| crystal | symmetry | system | functional | result | experimental value |
|---|---|---|---|---|---|
| hexagonal Pt2Si3 | P63/mmc, #194 | (0001) biaxial strain, ε = -0.75% | MACE-MPA-0 (machine-learned potential) | softest optical mode frequency at q = 0 (negative if unstable) 41.41 cm⁻¹ | - |
| cubic RbF | Fm-3m, #225 | under uniaxial strain of -1% in the [110] direction | DFT-LDA | ρ_calc 4.258 g/cc; mean NN distance 2.729 Å; distance from fluorine to the closest atom in its first coordination shell 2.729 Å; maximum first-shell bond length around fluorine 2.735 Å; mean strain normal to the load axis 0.352 % | unstrained RbF (rock salt, Fm-3m): density = 3.843 g/cm³ (300 K, X-ray density) |
| defect stannite ZnIn2Se4 | I-42m, #121 | - | GGA-PBE | formation enthalpy -0.60 eV atom⁻¹ | - |
| trigonal Ti2S3Te | P3m1, #156 | - | PBE+D3(BJ) | formation enthalpy -1.10 eV atom⁻¹ | - |